Computed values

When In2PdNi in P4/mmm is calculated with vdW-DF2, the lowest zone-center optical phonon frequency (negative if imaginary) is 37.76 1/cm.

We ran GGA-PBEsol on foordite SnNb2O6 and found that its lowest zone-center optical phonon frequency (negative if imaginary) is 62.38 1/cm.

When ordered In1.5Ga0.5Se3 in R3 (in the In3GaS6 lattice) is calculated with r²SCAN, the lowest zone-center optical phonon frequency (negative if imaginary) is 47.34 1/cm.

When NbRhCu4 in F-43m (at p = 3 GPa) is calculated with HSE12, the lowest zone-center optical phonon frequency (negative if imaginary) is 89.57 1/cm.